According to the bands' velocities (r²SCAN, with PBEsol's spin-orbit correction), NaPtGe2As in I4mm (spin-orbit: if heavy) has a plasma energy ħω_p calculated with r2SCAN, including any SOC shift of 3.77 eV.